crystal, symmetry, theory, bulk modulus B [GPa]
YInO3, R3c, DFT (PBEsol), 150
tetragonal LaCoNiP2, I-4m2, PET-OMat-S (machine-learned potential), 109
monoclinic Al3InGa2As2P4, C2, GFN1-xTB (tight binding), 68
rhombohedral NaGeP, R3m, N12, 42
Y3ZrTi2N6, C2/m, PET-OMAD-S (machine-learned potential), 218
orthorhombic PtCuPS2, Cmc21, PET-OMat-S (machine-learned potential), 113
BaSr, Pm-3m, r2SCAN meta-GGA, 10
NaCa4B3N6, Im-3m, DFT (PBEsol), 89
trigonal Sn3Se4Te2, P-3m1, rVV10, 25
BaAgSi3, I4mm, DFT (PBEsol), 78
tetragonal MgNbGa2, P4/mmm, PET-OMAD-S (machine-learned potential), 98
Mg3ZnS3Te, R3m, PET-MAD-S 1.6 (machine-learned potential), 55